Simulation summary

r²SCAN+rVV10 predicts that the reaction MoF6 → MoF5* + F* at a full inhibitor layer of butanal (bound by butanal → C4H7O* + ½ H2; 5.9 per nm²), less one molecule per cell, on bare Mo(110) slab (surface cell area 1.54 nm²) (remark: other bonds change too; the inhibitors move aside, over an unknown barrier) has a Bader charge of the reacting F atom at the transition state of -0.74 e.
r²SCAN+rVV10 predicts that the reaction F* + MoO2Cl2 → MoO2FCl2* (bound by one of its O in the place of that F) on TiN(111) fully covered by F atoms sitting where the next N layer would be (surface cell area 0.93 nm²) (remark: the saddle may be that of another motion) has a Bader charge of the reacting F atom at the transition state of -0.74 e, a Bader charge of the reacting Mo atom at the transition state of 2.33 e and a Bader charge of the reacting O atom at the transition state of -1.23 e.